According to LAK, a 2D sheet of CrSCl has a largest spin moment on one atom of 3.092 μB.